[SCAN] hexagonal indium antimonide [P6_3/mmc] (remark: doubtful: it includes the strain energy of another functional's geometry): ΔE relative to the ZB phase = 176.9 meV/atom
[PBE+D3] InN [P-6m2] (remark: doubtful: it includes the strain energy of another functional's geometry): ΔE relative to the ZB phase = 538.6 meV/atom
[DFT (LDA)] cubic aluminum antimonide [Pa-3]: ΔE relative to the ZB phase = 91.13 meV/atom
[rSCAN] cubic zinc selenide [Fm-3m] (remark: doubtful: it includes the strain energy of another functional's geometry): ΔE relative to the ZB phase = 339.7 meV/atom
[revPBE+D3(BJ)] rock-salt CdS [Fm-3m] (remark: doubtful: it includes the strain energy of another functional's geometry): ΔE relative to the ZB phase = -8.21 meV/atom
[Stillinger-Weber (force field)] wurtzite zinc telluride: ΔE relative to the ZB phase = 0.00 meV/atom
[DFT (LDA)] wurtzite BeTe [P63mc] (remark: doubtful: it includes the strain energy of another functional's geometry): ΔE relative to the ZB phase = 4.48 meV/atom
[DFT (LDA)] HgSe [P63/mmc] (remark: doubtful: it includes the strain energy of another functional's geometry): ΔE relative to the ZB phase = 147.9 meV/atom
[DFT (LDA)] 4H-silicon carbide, started as P63mc (form 1) (remark: doubtful: it includes the strain energy of another functional's geometry): ΔE relative to the ZB phase = -1.17 meV/atom
[LDA (VWN)] B1 indium arsenide (remark: doubtful: it includes the strain energy of another functional's geometry): ΔE relative to the ZB phase = 127.8 meV/atom
[DFT-PBE] B8 beryllium selenide (remark: doubtful: it includes the strain energy of another functional's geometry): ΔE relative to the ZB phase = 500.2 meV/atom
[DFT (LDA)] rhombohedral gallium phosphide [R-3m] (remark: doubtful: it includes the strain energy of another functional's geometry): ΔE relative to the ZB phase = 127.0 meV/atom